First-principles data

| Formula | Symmetry | Functional | Volume [Å³ per atom] |
|---|---|---|---|
| BiHgITe | #156 | r2SCAN+rVV10 | 40.7 |
| CrCuFeS4 | #91 | r²SCAN | 16.4 |